Computed values

o-hafnia [Pca2₁], complex formed by the H interstitial and Ti replacing Hf (Hᵢ–Ti_{Hf}), charge 0, spin 1/2, about C1 symmetry, nucleus: O with 1 H at 0.97 Å, 1 Ti at 2.15 Å and 2 Hf at 2.25 to 2.29 Å, 2.15 Å from the atom with the most spin by r2SCAN on HSE06 geometries (remark: the electron may be partly the host's own; in a test radical the isotropic part was over 25% off the all-electron value) -> isotropic ¹⁷O hyperfine constant A_iso 0.84 MHz, ¹⁷O dipolar hyperfine coupling T (A∥ = a_iso + 2T) -1.25 MHz